Calculated properties

| formula | symmetry | case | method | density of states within about 0.2 eV of the Fermi energy [states/eV per atom] | energy relative to the unstrained structure [meV atom⁻¹] | uniaxial stress (+ tensile, − compressive) [GPa] |
|---|---|---|---|---|---|---|
| Co2NiSi6 | P-3m1 | +2.4% uniaxial strain along [0001] | PBE | 0.244 | 6.239 | 6.601 |